Computed values

Calculations on a Cd1 Hg1 S5 Zn3(11-20) slab (space group R3m) (7.8 Å film) with GGA-PBEsol yield an ionization potential of 5.97 eV.
With LAK, we obtain for a Bi1 Na1 Se1 Te1(11-20) slab (space group R3m) (4.4 Å film) a CBM depth below vacuum of 3.05 eV.
Calculations on a (100)-oriented surface of hafnium titanate (HfTiO4) (space group I-4m2) (7.8 Å film) with PBEsol+U yield a CBM depth below vacuum of 3.48 eV.
With PET-OMat-S (machine-learned potential), we obtain for a C3 Ta1 Zr2(10-10) slab (space group P-3m1) (5.6 Å film) a γ_surf of 3.01 J/m^2.
Calculations on a (001)-oriented surface of yttrium chromate(V) (YCrO4) (space group I41/a) (8.4 Å film) with GGA-PBEsol yield a D(E) averaged from about 0.2 eV below to about 0.2 eV above EF of 0.438 states/eV per atom, a spin polarization ratio near the Fermi energy of 99.87 % and a maximum spin magnetic moment on a single atom of 1.008 μB.
Calculations on Hf2SnSiO8 (space group Immm) with GGA-PBEsol yield a hole effective mass mh* harmonically averaged over directions of 1.625 mₑ.
With LDA, we obtain for sulfur replacing nitrogen (S_N) (next to 3 Al and 3 Sc) in Al1 In1 N3 Sc1 (space group P3m1) (1 in 12) a substitution energy of 2.49 eV.
With r²SCAN, we obtain for a (001) thin film of titanium disilicide (TiSi2) (about 7 Å thick, with Sn for the outermost Si) a D(E) averaged from about 0.2 eV below to about 0.2 eV above EF of 0.504 states/eV per atom.
With GGA-PBEsol, we obtain for tin replacing aluminum (Sn_Al) in Al1 In1 O6 Sc2 (space group R3) (1 in 4) (remark: doubtful: it includes the strain energy of another functional's geometry) a substitution energy of 5.25 eV.
Calculations on a cubic thallous iodide(110) slab (11.9 Å film) with r²SCAN yield an ionization potential of 5.75 eV. Experimentally, TlI (Cmcm) has an ionisation energy of 5.6 eV (photoelectric emission).
With GGA-PBEsol, we obtain for Ge substituting for B (site 3 of 3) in Al2B3P5 (space group Cm) (1 in 9) an a-axis length of 11.79 Å, a lattice parameter b of 3.472 Å, a c lattice constant of 8.568 Å, an average distance from the dopant site to its 4 nearest neighbors of 2.330 Å and an atomic volume change ΔΩ/Ω0 of 3.390 %.
Calculations on a Ge1 O4 Si1(100) slab (space group P21) (4.4 Å film) with GGA-PBE yield an ionization potential of 8.43 eV.